Computed values

Formula & Space group & System & Functional & Remark & Specific surface energy [J m-2] \\
\hline
tetragonal Li₂YTa₂O₇(103) slab & I4/mmm, No. 139 & - & r2SCAN & perhaps lowered by a distortion & 0.8 \\
monoclinic Y₂IrO₆(011) slab & P2₁/c, No. 14 & - & r2SCAN & - & 0.8 \\
orthorhombic MoCr₃(130) slab & Cmcm, No. 63 & NSP calculation & LDA & - & 3.6 \\
Ta7W5 & P4/mmm & (106) surface & r2SCAN & - & 3.0 \\
monoclinic Cu₂GaAlSe₂S₂(111̄) slab & C2, No. 5 & - & r2SCAN & - & 0.5 \\
hexagonal Ba₄Nb₂O₉(101̄1) slab & P6̄2m, No. 189 & - & r2SCAN & - & 0.7 \\
cubic LiMgP(221) slab & P4̄3m, No. 215 & - & r2SCAN & - & 0.8 \\
hexagonal Cs₆PbSe₄(112̄0) slab & P6₃mc, No. 186 & - & r2SCAN+rVV10 & - & 0.3 \\
monoclinic europium orthosilicate(001) slab & - & - & r2SCAN & - & 0.8 \\
orthorhombic K₂Zn₃SiAs₄(010) slab & C222, No. 21 & - & r2SCAN & may be polar & 0.7 \\
CuS2Br6 & P-1 & (11-1) surface & r2SCAN+rVV10 & - & 0.2 \\
Ta2GaSb3 & P-4m2 & (101) surface & r2SCAN & - & 1.3 \\